Simulation summary

Q: What does DLPNO-CCSD(T)/CBS//B3LYP-D4 plus ωB97M-V/SMD solvation give for the aqueous cleavage of the Si-N bond of Si(NH2)3-NH2 (a cluster model of silicon nitride) by NH2OH (by its O) (3 additional explicit H₂O, etchant at 1 mol L⁻¹, associative reaction path) (remark: this method missed its lab check; ωB97M-V's Si-N barriers are far below those from measured etch rates)?
A: The activation free energy at 25 °C (largest rise from the reactants or any earlier minimum) is 68.8 kJ mol⁻¹ and the common logarithm of the transition-state theory (TST) rate per bond per second in 1 molar etchant at 25 °C is 0.7.

Q: What does LC-ωPBE-D3(BJ)/SMD//B3LYP-D4 give for the reaction of the SiGe model cluster GeH₂(SiH₃)-SiH₃ with two molecules of HF in water that breaks the Ge–Si bond (3 extra explicit H2O, [preassociated etchant] = 1 M, direct route, no adduct) (remark: this method missed its lab check; ωB97M-V's barriers for Ge and SiGe are far above those from measured etch rates)?
A: The activation free energy at 25 °C (largest rise from the reactants or any earlier minimum) is 188.5 kJ mol⁻¹ and the lg(k/s⁻¹) per bond from Eyring theory at 25 °C and c(preassociated etchant) = 1 mol/L is -20.2.

Q: What does ωB97M-V/SMD//B3LYP-D4 give for the cleavage of the Si–Ge bond by aqueous OH⁻ in the Si(GeH₃)₃-GeH₃ cluster model of SiGe (1 M etchant, 3 more waters treated explicitly, direct channel with no intermediate adduct, distinct from the lowest-lying path found) (remark: this method missed its lab check; ωB97M-V's barriers for Ge and SiGe are far above those from measured etch rates)?
A: The activation free energy at 25 °C (largest rise from the reactants or any earlier minimum) is 65.9 kJ mol⁻¹.

Q: What does ωB97M-V/C-PCM//B3LYP-D4 give for the Si-H oxidation step for SiGe in aqueous PAA (peracetic acid) modeled with the Si(GeH₃)₂(OH)-H cluster (3 more waters included explicitly, 1 mol dm⁻³ etchant, oxidation proceeds stepwise) (remark: this method missed its lab check)?
A: The activation free energy at 25 °C (largest rise from the reactants or any earlier minimum) is 114.5 kJ mol⁻¹ and the common logarithm of the transition-state theory (TST) rate per bond per second in 1 molar etchant at 25 °C is -7.3.

Q: What does r2SCAN-D4/SMD//B3LYP-D4 give for the aqueous cleavage of the Si-F bond of Si(OSiH3)3-F (a cluster model of fluorinated SiO2) by H3PO4 (3 additional explicit H₂O, etchant at 1 mol L⁻¹, associative reaction path) (remark: this method missed its lab check)?
A: The activation free energy at 25 °C (largest rise from the reactants or any earlier minimum) is 63.3 kJ mol⁻¹ and the common logarithm of the transition-state theory (TST) rate per bond per second in 1 molar etchant at 25 °C is 1.7.

Task: estimate the r2SCAN-D4/SMD//B3LYP-D4 result for the aqueous cleavage of the Si-F bond of Si(SiH3)3-F (a cluster model of silicon after a halogen's etch) by water (helped by F⁻) (3 additional explicit H₂O, etchant at 1 mol L⁻¹, associative reaction path) (remark: this method missed its lab check).
Answer: Gibbs energy of activation at 25 °C taken as the largest increase from the reactants or any preceding minimum on or off the reaction path 50.8 kJ mol⁻¹ and common logarithm of the transition-state theory (TST) rate per bond per second in 1 molar etchant at 25 °C 3.9

Q: What does r2SCAN-D4/SMD//B3LYP-D4 give for the attack by the O atom of aqueous NH₂OH on SiO₂ (modeled by the Si(OSiH₃)₂(OH)-OSiH₃ cluster) with rupture of the Si–O bond (extra explicit waters: 3, etchant: 1 M, mechanism: associative, path: alternative to the lowest found) (remark: this method missed its lab check)?
A: The activation free energy at 25 °C (largest rise from the reactants or any earlier minimum) is 80.1 kJ mol⁻¹.

Task: estimate the ωB97M-V/SMD//B3LYP-D4 result for the reaction of HF with Ge(OGeH₃)(OH)₂–OGeH₃ (model compound for GeO₂) that cleaves the Ge–O linkage in aqueous solution (3 additional explicit H₂O, etchant at 1 mol L⁻¹, associative reaction path) (remark: this method missed its lab check).
Answer: activation free energy at 25 °C (largest rise from the reactants or any earlier minimum) 42.2 kJ mol⁻¹, common logarithm of the transition-state theory (TST) rate per bond per second in 1 molar etchant at 25 °C 5.4 and log10 of the bimolecular Eyring rate constant per bond (L mol⁻¹ s⁻¹, 25 °C, dilute limit) 5.4

Q: What does DLPNO-CCSD(T)/CBS//B3LYP-D4 plus ωB97M-V/SMD solvation give for Si–Si bond oxidation in SiHF₂-SiH₃ (Si cluster model) by aqueous HO₂⁻ (3 more waters included explicitly, 1 mol dm⁻³ etchant, oxidation proceeds stepwise) (remark: this method missed its lab check; another path, with a much lower barrier, may be taken instead)?
A: The activation free energy at 25 °C (largest rise from the reactants or any earlier minimum) is 26.2 kJ mol⁻¹ and the common logarithm of the transition-state theory (TST) rate per bond per second in 1 molar etchant at 25 °C is 8.2.

Q: What does r2SCAN-D4/SMD//B3LYP-D4 give for the oxidation of the Ge–H bond in the germanium cluster model GeH(GeH₃)(OH)-H by HO₂⁻ in water (3 more waters included explicitly, 1 mol dm⁻³ etchant, oxidation proceeds stepwise) (remark: this method missed its lab check; ωB97M-V's barriers for Ge and SiGe are far above those from measured etch rates)?
A: The activation free energy at 25 °C (largest rise from the reactants or any earlier minimum) is 67.9 kJ mol⁻¹ and the common logarithm of the transition-state theory (TST) rate per bond per second in 1 molar etchant at 25 °C is 0.9.

Q: What does ωB97M-V/C-PCM//B3LYP-D4 give for aqueous-phase Si–H scission of Si(OH)₂F-H by the OH⁻ ion (extra explicit waters: 3, etchant: 1 M, mechanism: associative, path: alternative to the lowest found) (remark: this method missed its lab check)?
A: The activation free energy at 25 °C (largest rise from the reactants or any earlier minimum) is 57.6 kJ mol⁻¹.

Task: estimate the ωB97M-V/SMD//B3LYP-D4 result for hydrolysis of the In–Sb bond in the InSb cluster model InCl₂(H₂O)-SbH₂ by H2O in aqueous solution (model with 3 extra explicit waters, bond hydrolysis in pure water) (remark: this method missed its lab check; the metal has fewer neighbors than in many solids, so may react far more easily than its film; the metal may hold too few waters; ωB97M-V's barriers on metals are below measured ones).
Answer: activation free energy at 25 °C (largest rise from the reactants or any earlier minimum) 123.1 kJ mol⁻¹ and log10 of the reaction rate per bond in 1/s from the Eyring equation for pure water at 25 °C -8.8

Task: estimate the LC-ωPBE-D3(BJ)/SMD//B3LYP-D4 result for the Si-N cleavage reaction in silicon nitride wet etching by aqueous HF₂⁻ (model cluster Si(OH)₃-NHSiH₃) (3 additional explicit H₂O, etchant at 1 mol L⁻¹, associative reaction path) (remark: this method missed its lab check; ωB97M-V's Si-N barriers are far below those from measured etch rates).
Answer: activation free energy at 25 °C (largest rise from the reactants or any earlier minimum) 59.2 kJ mol⁻¹ and common logarithm of the transition-state theory (TST) rate per bond per second in 1 molar etchant at 25 °C 2.4

Q: What does LC-ωPBE-D3(BJ)/SMD//B3LYP-D4 give for Si–N bond cleavage in SiH(NH₂)₂-NHSiH₃ (a cluster model of H-rich nitride or polysilazane) by HF₂⁻ in aqueous solution (3 additional explicit H₂O, etchant at 1 mol L⁻¹, associative reaction path) (remark: this method missed its lab check; probably overstates the barrier, as another protonated group would leave first; ωB97M-V's Si-N barriers are far below those from measured etch rates)?
A: The activation free energy at 25 °C (largest rise from the reactants or any earlier minimum) is 71.4 kJ mol⁻¹ and the common logarithm of the transition-state theory (TST) rate per bond per second in 1 molar etchant at 25 °C is 0.3.

Q: What does LC-ωPBE-D3(BJ)/SMD//B3LYP-D4 give for the aqueous cleavage of the Si-Si bond of Si(OSiH3)2(SiH3)-SiH3 (a cluster model of silicon under its native oxide) by OH⁻ (3 further explicit waters, etchant at 1 mol/L, associative path) (remark: this method missed its lab check; rough, as its top isn't a saddle)?
A: The activation free energy at 25 °C (largest rise from the reactants or any earlier minimum) is 40.9 kJ mol⁻¹ and the common logarithm of the transition-state theory (TST) rate per bond per second in 1 molar etchant at 25 °C is 5.6.

Task: estimate the ωB97M-V/C-PCM//B3LYP-D4 result for the aqueous cleavage of the Si-Si bond of SiH2F-SiH3 (a cluster model of silicon) by OH⁻ (3 further explicit waters, etchant at 1 mol/L, an alternative to the lowest path found, associative path) (remark: this method missed its lab check; rough, as a constrained structure stands in for a saddle).
Answer: activation free energy at 25 °C (largest rise from the reactants or any earlier minimum) 38.5 kJ mol⁻¹

Q: What does r2SCAN-D4/SMD//B3LYP-D4 give for the cleavage of the Ge-H bond in GeH(GeH₃)₂-H (Ge cluster model) by aqueous H₂F₃⁻ (with 3 extra water molecules treated explicitly, 1 mol L⁻¹ etchant, direct pathway involving no adduct) (remark: this method missed its lab check; ωB97M-V's barriers for Ge and SiGe are far above those from measured etch rates)?
A: The activation free energy at 25 °C (largest rise from the reactants or any earlier minimum) is 122.4 kJ mol⁻¹ and the common logarithm of the transition-state theory (TST) rate per bond per second in 1 molar etchant at 25 °C is -8.6.

Q: What does ωB97M-V/C-PCM//B3LYP-D4 give for hydrolysis of the Si–N bond in the silicon nitride cluster model Si(NHSiH₃)F₂-NHSiH₃ by water in aqueous solution (model with 3 extra explicit waters, reacting associatively in pure water) (remark: this method missed its lab check; ωB97M-V's Si-N barriers are far below those from measured etch rates)?
A: The activation free energy at 25 °C (largest rise from the reactants or any earlier minimum) is 44.0 kJ mol⁻¹ and the log10 of the reaction rate per bond in 1/s from the Eyring equation for pure water at 25 °C is 5.1.

Task: estimate the PBE0-D3(BJ)/SMD//B3LYP-D4 result for OH⁻-induced Ge–O bond breaking in the oxidized-SiGe model compound Ge(OH)₃-OSiH₃ in water (extra explicit waters: 3, etchant: 1 M, mechanism: associative, path: alternative to the lowest found) (remark: this method missed its lab check).
Answer: activation free energy at 25 °C (largest rise from the reactants or any earlier minimum) 37.7 kJ mol⁻¹

Task: estimate the ωB97M-V/SMD//B3LYP-D4 result for the cleavage of the Si–N bond by aqueous HF₂⁻ in the Si(CH₂SiH₃)(OH)₂-NHSiH₃ cluster model of SiCN (3 additional explicit H₂O, etchant at 1 mol L⁻¹, associative reaction path) (remark: this method missed its lab check; ωB97M-V's Si-N barriers are far below those from measured etch rates).
Answer: activation free energy at 25 °C (largest rise from the reactants or any earlier minimum) 64.2 kJ mol⁻¹, common logarithm of the transition-state theory (TST) rate per bond per second in 1 molar etchant at 25 °C 1.6 and log10 of the bimolecular Eyring rate constant per bond (L mol⁻¹ s⁻¹, 25 °C, dilute limit) 1.6

Task: estimate the ωB97M-V/C-PCM//B3LYP-D4 result for the breaking of the Si-O bond by H2O attack on Si(OSiH₃)(CH₃)₂-OSiH₃ (a molecular model of low-k organosilicate) in aqueous media (alternative associative route rather than the lowest found, in neat water with 3 additional explicit waters) (remark: this method missed its lab check).
Answer: activation free energy at 25 °C (largest rise from the reactants or any earlier minimum) 140.0 kJ mol⁻¹

Q: What does PBE0-D3(BJ)/SMD//B3LYP-D4 give for the aqueous cleavage of the Si-N bond of Si(NHSiH3)3-NH2 (a cluster model of silicon nitride) by water (helped by H3PO4) (3 further explicit waters, etchant at 1 mol/L, associative path) (remark: this method missed its lab check; ωB97M-V's Si-N barriers are far below those from measured etch rates)?
A: The activation free energy at 25 °C (largest rise from the reactants or any earlier minimum) is 57.6 kJ mol⁻¹ and the common logarithm of the transition-state theory (TST) rate per bond per second in 1 molar etchant at 25 °C is 2.7.

Q: What does LC-ωPBE-D3(BJ)/SMD//B3LYP-D4 give for aqueous-phase Si–Cl scission of SiCl₂(OH)-Cl by the OH⁻ ion (3 additional explicit H₂O, etchant at 1 mol L⁻¹, associative reaction path) (remark: this method missed its lab check)?
A: The activation free energy at 25 °C (largest rise from the reactants or any earlier minimum) is 74.6 kJ mol⁻¹ and the common logarithm of the transition-state theory (TST) rate per bond per second in 1 molar etchant at 25 °C is -0.3.

Q: What does PBE0-D3(BJ)/SMD//B3LYP-D4 give for the wet-etch step in which aqueous F⁻ breaks the Si-Br bond of SiH(SiH₃)₂-Br (a model cluster for silicon previously etched with a halogen) (3 additional explicit H₂O, etchant at 1 mol L⁻¹, associative reaction path) (remark: this method missed its lab check; rough, as its top isn't a saddle)?
A: The activation free energy at 25 °C (largest rise from the reactants or any earlier minimum) is 37.0 kJ mol⁻¹ and the common logarithm of the transition-state theory (TST) rate per bond per second in 1 molar etchant at 25 °C is 6.3.